formula; space group; system; theory; energy difference ΔE with respect to the unstrained lattice [meV/atom]; half-trace of the in-plane stress tensor (compression negative) [GPa]
La4OS5; Cm; -3.6% biaxial strain in the (001) plane, other dimensions held; SevenNet-0+D3(BJ) (machine-learned potential); 33.06; -6.329